SevenNet-l3i5 (machine-learned potential) predicts that MnAlSn [P4/nmm, #129] has an average volume per atom of 17.1 A^3/atom.